| compound | case | functional | remark | thermochemical threshold energy at 0 K [eV] |
|---|---|---|---|---|
| gas-phase dissociative electron attachment e⁻ + MoEt → Mo + C2H5⁻ | - | CCSD(T)//ωB97X-D3(BJ) | not checked against measurements | 2.08 |
| gas-phase dissociative ionization e⁻ + TaEtCl3 → TaEtCl2⁺ (rearranged) + Cl + 2 e⁻ | - | B2GP-PLYP-D3(BJ)//ωB97X-D3(BJ) | not checked against measurements | 11.31 |
| the gas-phase dissociative ionization e⁻ + AlI3 → AlI2⁺ + I + 2 e⁻ | - | CCSD(T)//ωB97X-D3(BJ) | not checked against measurements | 10.46 |
| gas-phase dissociative ionization e⁻ + GaMe(tBu) → Ga(tBu) + CH3⁺ + 2 e⁻ | - | CCSD(T)//ωB97X-D3(BJ) | not checked against measurements | 11.24 |
| gas-phase W(CO)$_4$⁺ production via e⁻ + W(CO)$_5$ → W(CO)$_4$⁺ + CO + 2e⁻ | - | B2GP-PLYP-D3(BJ)//ωB97X-D3(BJ) | not checked against measurements | 10.30 |
| the gas-phase dissociative electron attachment e⁻ + Rh(C5Me5)(C2H4) → Rh(C2H4)⁻ + C5Me5 | - | r2SCAN-D4//ωB97X-D3(BJ) | not checked against measurements | 2.62 |
| gas-phase dissociative ionization e⁻ + AlMeBr2 → AlMeBr⁺ + Br + 2 e⁻ | - | PBE0-D3(BJ)//ωB97X-D3(BJ) | not checked against measurements | 11.19 |
| the gas-phase dissociative ionization e⁻ + AsH2Br → AsHBr⁺ + H + 2 e⁻ | - | ωB97M-V//ωB97X-D3(BJ) | not checked against measurements | 11.65 |
| gas-phase ion-pair formation e⁻ + ReO2(NMe2) → ReO2⁻ + NMe2⁺ + e⁻ | - | CCSD(T)//ωB97X-D3(BJ) | not checked against measurements; some of this molecule's thresholds have a large triples correction; a ground state's spin is unsure; the ion is taken intact, though it has a lower isomer | 11.01 |
| the gas-phase dissociative electron attachment e⁻ + SiMeBr2 → SiBr2⁻ + CH3 | - | B2GP-PLYP-D3(BJ)//ωB97X-D3(BJ) | not checked against measurements | 0.62 |
| gas-phase dissociative electron attachment e⁻ + ZrCpH → ZrH + Cp⁻ | - | B2GP-PLYP-D3(BJ)//ωB97X-D3(BJ) | not checked against measurements; a ground state's spin is unsure | 3.12 |
| gas-phase dissociative ionization e⁻ + Ni(CO)(CNMe) → Ni(CNMe)⁺ + CO + 2 e⁻ | CNMe: methyl isocyanide | PBE0-D3(BJ)//ωB97X-D3(BJ) | not checked against measurements | 8.08 |
| the gas-phase dissociative electron attachment e⁻ + CuCp(PH3) → Cu(PH3)⁻ (as loosely held pieces) + Cp | - | B2GP-PLYP-D3(BJ)//ωB97X-D3(BJ) | not checked against measurements | 3.09 |
| gas-phase dissociative ionization e⁻ + iPrCp → C5H4 (SMILES [C]1C=CC=C1) + iPr⁺ + 2 e⁻ | parent molecule: isopropylcyclopentadienyl radical | PBE0-D3(BJ)//ωB97X-D3(BJ) | not checked against measurements | 11.59 |
| dissociative attachment process e + MoOF → F + MoO⁻ in the gas phase | - | PBE0-D3(BJ)//ωB97X-D3(BJ) | not checked against measurements; a ground state's spin is unsure | 4.93 |
| H⁻ production by DEA to gas-phase SeHCl with SeCl as the neutral fragment | - | ωB97M-V//ωB97X-D3(BJ) | not checked against measurements | 2.21 |